Computed values

slab model of the orthorhombic Pca21 ZrO2 (100) surface (free-standing, 6 cation layers), clean 1×2 slab, polar direction c, 1 V_O and 2 substitutional Ga on Zr sites per 51 Å² cell, dopants in cation layer 1 (surface) by one-shot HSE06 on r²SCAN+rVV10 orbitals and geometries (remark: the same calculation in r2SCAN+rVV10 missed its lab check; the doped film is only metastable; the doped film is only metastable with the dopants in the middle) → segregation energy from the film's middle (negative if favorable) -1.148 eV per Ga